crystal  symmetry  system  method  remark  result
Ti diffusion along the Σ5 (001) twist grain boundary in fcc Al  -  -  r²SCAN  this method missed its lab check  substitutional Ti energy relative to the most stable Ti site there 0.00 eV; relative energy of the substitutional Ti–vacancy pair on Al sites, referenced to the most stable Ti state there 0.54 eV; Ti interstitial(cy) energy relative to the Ti ground-state configuration there 1.22 eV
β-Si₃N₄(0001) with OH and NH coverages of 6.0 and 6.0 nm⁻²  -  band of the N-H stretch of weakly hydrogen-bonded NH bonded to two Si (one mode per cell) at the reacting site after the step O-H* + HfCl4 → O-HfCl3* + HCl, 1.5 nm² per periodic cell  r2SCAN+rVV10  not checked against measurements; the product may have lower forms  IR intensity per cell from the dynamic dipole normal to the surface 13 km/mol
hydroxylated monoclinic HfO₂(001) surface (7.6 bridging OH/nm²)  -  C atom (in C4HF6; bonded to H, F and 2 C) of reacted hexafluorobutadiene (turned into C4HF6 (with H from the slab, on Hf and O)), at a coverage of 0.95/nm²  HSE06 ΔSCF on r2SCAN+rVV10 geometries  not checked against measurements; other products may be lower  ΔE_B(C 1s) relative to C(2 C, F) in gaseous C₄F₆ -1.13 eV
reaction Ni(CH2CHCH2)2* → Ni(CH2CHCH2)* + CH2CHCH2* on Ni-terminated δ-Ni2Si(100) (axes b < a < c) precovered with 7.6 H per nm²  -  slab cell with a surface area of 1.05 nm²  harmonic transition-state theory on optB88-vdW//rev-vdW-DF2  the same calculation in rev-vdW-DF2 missed its lab check on clean surfaces' barriers; may be too fast, as any rise to the separated fragments isn't counted  log10 of the rate constant of the forward reaction in s⁻¹ at 200 °C 12.2; log10 of the rate constant of the forward reaction in s⁻¹ at 300 °C 12.3; log10 of the rate constant of the forward reaction in s⁻¹ at 400 °C 12.4; log₁₀ of the reaction probability per gas-surface collision at 300 °C, without blocking by the layer 0.0
ZnSe (F-43m) with a substitutional aluminum concentration of 1.4×10²¹ cm⁻³ (6.25% of the zinc sublattice)  -  periodic dopants in charge state q = 0, undoped lattice parameters from r2SCAN, w/o SOC  TASK on r2SCAN geometries  the same calculation in HSE06 missed its lab check; the sampled k-points may miss some valleys  shift of the absorption edge to higher energy in the dopant-free host with the same number of extra electrons in jellium 1.284 eV; electron optical effective mass (undoped host, same electron concentration, jellium background) 0.426 m0; unscreened ω_p of the jellium-compensated pristine host at equal electron concentration 2.11 eV
(0001)-oriented wurtzite Al₀.₆₇Sc₀.₃₃N between shorted (110)-oriented tungsten electrodes  -  8 cation planes thick, ordered alloy with zigzag chains of the rarer cation, bcc W strained to fit the film, abrupt single-domain model, with 1 N added for each outermost cation at its top interface  TASK on r2SCAN+rVV10 geometries  not checked against measurements; an electrode reconstructed; such voltages were far off in lab checks, mostly with the wrong sign  built-in bias V_bi (TE minus BE electron barrier, D = 0) 1.14 V
cation–anion codoped Pca2₁ ZrO₂ (Sc on 6.25% of cation sites, H on 3.12% of anion sites)  -  fully relaxed, one Zr₃₀Sc₂O₆₂H₂ special quasirandom structure (SQS), single-domain, x_1 along the long axis and x_3 along P, with P referenced to fluorite  DFT-LDA  not checked against measurements  elastic stiffness C11 392 GPa; elastic stiffness C22 382 GPa; elastic stiffness C33 372 GPa; elastic stiffness C23 131 GPa; elastic stiffness C13 126 GPa; elastic stiffness C12 161 GPa
amorphous In-Ga-Zn oxide (In:Ga:Zn = 1:3:6)  -  O atom (bonded to 1 In, 1 Ga and 2 Zn; 3.70 Å from the defect) at an O vacancy (charge +2; the missing O was bonded to 1 Ga and 2 Zn; nearest metals Zn at 2.3 Å, Zn at 2.4 Å, Zn at 2.9 Å, Ga at 3.0 Å and Ga at 3.1 Å)  r²SCAN  such values missed their lab check; a learned potential made the glass; includes a lasting rearrangement of the glass; the sign means little, as η is near 1  ¹⁷O QCC (C_Q) -1.97 MHz; asymmetry parameter η of the electric field gradient tensor 0.99
zircon-type ZrSiO₄  -  Zr vacancy, net spin moment: 2 μB for charge +2, 1 μB for charge +1  HSE  -  (2+/+) thermodynamic transition level above the valence band edge 0.78 eV; (2+/+) thermodynamic transition level below the conduction band edge 5.68 eV
Ti2AlN  P63/mmc  Os migration by the vacancy mechanism, on Al's site, paired with a vacancy of Al  RPBE on r2SCAN geometries  the same calculation in r2SCAN missed its lab check; diffusion in real samples may be far faster  activation energy of diffusion with equilibrium vacancies, referenced to bulk Al 3.86 eV
gaseous Ru(C2H5)Cl(CO)3  -  -  ωB97X-D3(BJ)  -  dipole moment 4.21 D
bare Ni(111)  -  ordered monolayer of the phosphonic acid C6H7O3P (R-PO(OH)2 → RPO3H* + ½ H2, R = phenyl), 3.85 molecules per nm², 2 per cell  optB88-vdW on rev-vdW-DF2 geometries  this kind of calculation missed its lab check; such changes were mostly too negative; noisy by about 0.05 eV  work-function modification Δϕ due to the coating -1.81 eV